| Formula | Functional | Remark | Electron barrier [eV] | Hole barrier [eV] |
|---|---|---|---|---|
| NbIr₃ (111) [Pm3̄m]/MgB₉N (0001) [R3̄m] | r2SCAN+rVV10 with HSE06 band edges | this method failed a lab check: a barrier's change between two metals on one substrate | 1.32 | 1.03 |